Simulation summary

Crystal	Case	Functional	Remark	Result
α-cristobalite SiO₂(101) with single silanols (one OH per surface Si) at 4.9 per nm²	reaction O-WCl4* + H2O → O-WCl3(OH)* + HCl (co-reactant's ligand exchange; following O-H* + WCl5 → O-WCl4* + HCl; the grafted W is bonded to one O and one OH of the surface), surface supercell of 1.63 nm²	HSE06-D3(BJ)//r2SCAN+rVV10	r2SCAN+rVV10 missed its lab check on barriers; the saddle may be that of another motion	forward reaction barrier from the adsorbed state 1.15 eV; apparent activation energy (TS relative to the separated reactants) -0.20 eV; activation energy of the reverse reaction starting from the adsorbed products 0.01 eV; overall reaction barrier, maximum energy rise from any state to a subsequent state, including product desorption 1.48 eV
otherwise passivated Si(001)-(2×1):H surface	reaction CH2CH(CH3)2* → H* + CH2C(CH3)2(g) (β-hydride elimination; the group's β H atom goes to the Si atom that bore the alkyl) at the two atoms of one dimer (Si-CH2CH(CH3)2 and Si-H), simulation cell of area 2.36 nm²	HSE06-D3(BJ)//r2SCAN+rVV10 with a ωB97M-V cluster correction	not checked against measurements	energy barrier 3.10 eV; Ea,rev (from adsorbed products) 1.81 eV